{"compound": "hydroxylated (1̄11) surface of monoclinic HfO₂ with 2.3 terminal and 2.3 bridging OH groups per nm²", "system": "C atom (in C13H17Hf; bonded to 3 C and Hf; one of 2 alike) of the adsorbed product of the step O-H* + Hf(MeCp)2Me(OMe) → O-Hf(MeCp)2Me* + MeOH, coverage 0.76 per nm²", "method": "r2SCAN ΔSCF on r2SCAN+rVV10 geometries", "remark": "not checked against measurements; the product may have lower forms", "core-level C 1s binding-energy shift (relative to C bonded to 3 C and Hf in gaseous Hf(MeCp)2Me(OMe)) [eV]": -0.37, "initial-state part of the C 1s shift (relative to C bonded to 3 C and Hf in gaseous Hf(MeCp)2Me(OMe)) [eV]": 0.54, "final-state (screening) part of the C 1s shift (relative to C bonded to 3 C and Hf in gaseous Hf(MeCp)2Me(OMe)) [eV]": -0.91}
{"compound": "(2×1)-reconstructed Si(100) surface with one Si–OH and one Si–H per dimer, all Si–OH on the same side of the row", "system": "C atom (in C7H6O; bonded to H and 2 C; one of 5 alike) of reacted benzaldehyde (inserted into a surface Si-Si bond), coverage 0.85 per nm²", "method": "PBEsol ΔSCF on r2SCAN+rVV10 geometries", "remark": "not checked against measurements; other products may be lower", "core-level C 1s binding-energy shift (relative to C bonded to H and 2 C in gaseous benzaldehyde, 1.38 and 1.39 Å from its heavy neighbours) [eV]": -1.78}
{"compound": "Mo(110)-(2×1)-O (θ = 1/2, 3-fold hollow sites)", "system": "C atom (bonded to O and Mo, and to 3 Mo of the surface) of intact adsorbed Mo(CO)6, coverage 0.89 per nm²", "method": "r2SCAN ΔSCF on r2SCAN+rVV10 geometries", "remark": "not checked against measurements; at best metastable, as a reacted form is lower", "core-level C 1s binding-energy shift (relative to C bonded to O and Mo in gaseous hexacarbonylmolybdenum, after adding the adsorbate-free surface's work function) [eV]": -3.84, "initial-state part of the C 1s shift (relative to C bonded to O and Mo in gaseous hexacarbonylmolybdenum, after adding the adsorbate-free surface's work function) [eV]": -0.16, "final-state (screening) part of the C 1s shift (relative to C bonded to O and Mo in gaseous hexacarbonylmolybdenum, after adding the adsorbate-free surface's work function) [eV]": -3.68}
{"compound": "(2×1)-reconstructed Si₀.₅Ge₀.₅(100) with each dimer atom capped by a single H", "system": "C atom (in C5H9O2; bonded to 3 H and C; one of 2 alike) of reacted acetylacetone (enol) (turned into C5H9O2 (with H from the slab, on Si)), coverage 0.82 per nm²", "method": "HSE06 ΔSCF on r2SCAN+rVV10 geometries", "remark": "not checked against measurements; one random arrangement of the alloy; other products may be lower", "core-level C 1s binding-energy shift (relative to C bonded to 3 H and C in gaseous Hacac, 1.49 Å from its heavy neighbour) [eV]": -2.01}
{"compound": "Ru(0001)-p(2×2)-O (θ = 1/4, hcp sites)", "system": "C atom (bonded to 2 H, C and S) of intact adsorbed BuSH, coverage 0.99 per nm²", "method": "RPBE ΔSCF on r2SCAN+rVV10 geometries", "remark": "not checked against measurements", "core-level C 1s binding-energy shift (relative to C bonded to 2 H, C and S in gaseous BuSH, after adding the adsorbate-free surface's work function) [eV]": -1.30}
{"compound": "α-cristobalite SiO₂(101) surface with 4.9 single silanol groups per nm²", "system": "C atom (in C3H8AlO2; bonded to H, O and 2 C) of the adsorbed product of the step O-AlMe(OiPr)* + H2O → O-Al(OH)(OiPr)* + CH4 (earlier: AlMe2(OiPr) monomer binds at O-H and loses Me as CH4), coverage 0.61 per nm²", "method": "HSE06 ΔSCF on r2SCAN+rVV10 geometries", "remark": "not checked against measurements; the product may have lower forms", "core-level C 1s binding-energy shift (relative to C bonded to H, O and 2 C in gaseous AlMe2(OiPr)) [eV]": -0.17}
{"compound": "clean amorphous InGaZnO₄ surface", "system": "C atom (in C8H24N4Ta; bonded to 3 H and N; one of 8 alike) of the adsorbed product of the step Ta(NMe2)5 → Ta(NMe2)4* + NMe2*, coverage 0.86 per nm²", "method": "HSE06 ΔSCF on r2SCAN+rVV10 geometries", "remark": "not checked against measurements; one small patch, and a learned potential made the glass; the product may have lower forms", "core-level C 1s binding-energy shift (relative to C bonded to 3 H and N in gaseous Ta(NMe2)5) [eV]": 0.55}
{"compound": "clean amorphous Al₂O₃ surface", "system": "C atom (in CH3; bonded to 3 H, and to Al of the surface) of reacted AlMe3 (split into C2H6Al (on Al and O) and CH3 (on Al)), coverage 0.90 per nm²", "method": "HSE06 ΔSCF on r2SCAN+rVV10 geometries", "remark": "not checked against measurements; one small patch, and a learned potential made the glass; other products may be lower", "core-level C 1s binding-energy shift (relative to C bonded to 3 H and Al in gaseous AlMe3) [eV]": -0.65}
{"compound": "4H-silicon carbide", "system": "silicon vacancy defect, 4H polytype, charge -4, on the Si site with 4 C at 1.88 to 1.89 Å, atom: C with 3 Si at 1.77 Å, 2.1 Å from the defect", "method": "r2SCAN ΔSCF", "remark": "such values missed their lab check", "core-level C 1s binding-energy shift (relative to the same site in the perfect crystal) [eV]": -3.42, "core-level C 1s binding-energy shift (relative to the mean over C's sites in the perfect crystal) [eV]": -3.45, "initial-state part of the C 1s shift (relative to the same site in the perfect crystal) [eV]": -3.27, "final-state (screening) part of the C 1s shift (relative to the same site in the perfect crystal) [eV]": -0.15}
{"compound": "bare monoclinic ZrO2(-111)", "system": "C atom (in C9H24HfN3; bonded to 2 H, N and C; one of 3 alike) of the adsorbed product of the step Hf(NEtMe)4 → Hf(NEtMe)3* + NEtMe*, coverage 0.75 per nm²", "method": "PBEsol ΔSCF on r2SCAN+rVV10 geometries", "remark": "not checked against measurements; the product may have lower forms", "core-level C 1s binding-energy shift (relative to C bonded to 2 H, N and C in gaseous Hf(NEtMe)4) [eV]": -0.10}
{"compound": "bare RuAl(110)", "system": "C atom (bonded to 3 H and Pt, and to 2 Ru of the surface) of intact adsorbed Pt(MeCp)Me3, coverage 1.00 per nm²", "method": "r2SCAN ΔSCF on r2SCAN+rVV10 geometries", "remark": "not checked against measurements; partly dissociated, with a bond stretched by over 18%; at best metastable, as a reacted form is lower", "core-level C 1s binding-energy shift (relative to C bonded to 3 H and Pt in gaseous Pt(MeCp)Me3, after adding the adsorbate-free surface's work function) [eV]": -0.31, "initial-state part of the C 1s shift (relative to C bonded to 3 H and Pt in gaseous Pt(MeCp)Me3, after adding the adsorbate-free surface's work function) [eV]": 2.32, "final-state (screening) part of the C 1s shift (relative to C bonded to 3 H and Pt in gaseous Pt(MeCp)Me3, after adding the adsorbate-free surface's work function) [eV]": -2.63}
{"compound": "bare (111)-oriented iridium surface", "system": "C atom (in C14H17Ru; bonded to H, 2 C and Ru; one of 7 alike) of the adsorbed product of the step Ru(EtCp)2 → C14H17Ru* + H* (Ru(EtCp)2 dissociates at a C-H bond of an ethyl's CH3), coverage 0.98 per nm²", "method": "r2SCAN ΔSCF on r2SCAN+rVV10 geometries", "remark": "not checked against measurements; the product may have lower forms; a charge-transfer final state, so the main line may lie higher", "core-level C 1s binding-energy shift (relative to C bonded to H, 2 C and Ru in gaseous Ru(EtCp)2, 1.43, 1.43 and 2.18 Å from its heavy neighbours, after adding the adsorbate-free surface's work function) [eV]": 0.49, "final-state (screening) part of the C 1s shift (relative to C bonded to H, 2 C and Ru in gaseous Ru(EtCp)2, 1.43, 1.43 and 2.18 Å from its heavy neighbours, after adding the adsorbate-free surface's work function) [eV]": -1.49}
{"compound": "clean C54-TiSi₂(001) slab", "system": "C atom (bonded to H, C and S, and to Si of the surface; one of 2 alike) of intact adsorbed thiophene, coverage 0.64 per nm²", "method": "PBEsol ΔSCF on r2SCAN+rVV10 geometries", "remark": "not checked against measurements; the thin slab distorts; the surface is metastable, as it has a lower form", "core-level C 1s binding-energy shift (relative to C bonded to H, C and S in gaseous thiophene, after adding the adsorbate-free surface's work function) [eV]": -2.20}
{"compound": "SiO₂/4H-SiC(11̄00) stack", "system": "C atom (bonded to 1 H at 1.10 Å and 3 Si at 1.87 to 1.88 Å; 0.2 Å into the 4H-SiC from the interface) in a stack", "method": "HSE06 ΔSCF", "remark": "atoms' shifts narrowly missed their lab check; one small model of the interface", "core-level C 1s binding-energy shift (relative to the mean line inside the 4H-SiC) [eV]": 0.20}
{"compound": "CoSi₂(111) without adsorbates, its outer trilayer consisting of one Co plane between two Si planes", "system": "C atom (in C4H10Ga; bonded to 3 H and C; one of 2 alike) of reacted GaEt3 (split into C4H10Ga (on Co and Si) and C2H5 (on Si)), coverage 0.91 per nm²", "method": "r2SCAN ΔSCF on r2SCAN+rVV10 geometries", "remark": "not checked against measurements; other products may be lower", "core-level C 1s binding-energy shift (relative to C bonded to 3 H and C in gaseous GaEt3, after adding the adsorbate-free surface's work function) [eV]": -1.09, "initial-state part of the C 1s shift (relative to C bonded to 3 H and C in gaseous GaEt3, after adding the adsorbate-free surface's work function) [eV]": 0.64, "final-state (screening) part of the C 1s shift (relative to C bonded to 3 H and C in gaseous GaEt3, after adding the adsorbate-free surface's work function) [eV]": -1.73}
{"compound": "clean anatase TiO₂(101)", "system": "C atom (bonded to 3 H and O) of intact adsorbed MeOH, coverage 0.86 per nm²", "method": "PBEsol ΔSCF on r2SCAN+rVV10 geometries", "remark": "not checked against measurements", "core-level C 1s binding-energy shift (relative to C bonded to 3 H and O in gaseous MeOH) [eV]": -0.29}